{"compound": "AuInSSe", "space_group": "#156", "method": "PBE+D3(BJ)", "heat of formation [eV/atom]": -0.20}
{"compound": "K2YAgBr6", "space_group": "#225", "method": "r²SCAN+rVV10", "remark": "doubtful: it includes the strain energy of another functional's geometry", "heat of formation [eV/atom]": -1.88}